Computed values

Crystal  Symmetry  Case  Method  Remark  Result
BAlN2  P3m1  (11-20) surface, 5.7 Å film  DFT-HSE06  -  calculated band gap Eg 3.45 eV
TaNbC2  P-6m2  (11-20) surface, 3.7 Å film  DFT-PBEsol  -  Fermi-level density of states 0.277 states/eV per atom
Ni-In compound NiIn4  Ccce  -  DFT-PBE  without LO-TO splitting  top zone-centre optical mode 180 cm-1
hafnium niobium nitride HfNb5N6  P-6m2  -  SevenNet-l3i5 (machine-learned potential)  -  bulk modulus B 299 GPa
Si5GeN8  Pm  neutral Ge interstitial, 28-atom cell  DFT-r2SCAN  -  calculated widest band gap in the vicinity of the Fermi level 2.612 eV; calculated electronic gap between occupied and empty levels 0.941 eV
BaSrSi2N4  Cmc21  -  DFT-PBE  doubtful: it includes the strain energy of another functional's geometry  ΔEf -1.16 eV per atom
InP  -  (110) film, about 8 Å thick, with Y for the outermost In  DFT-r2SCAN  -  valence band maximum below the vacuum level 4.58 eV
Mg-Hg compound MgHg2  I4/mmm  (110)-oriented surface, 5.5 Å thick film  DFT-PBE  -  work function φ 3.98 eV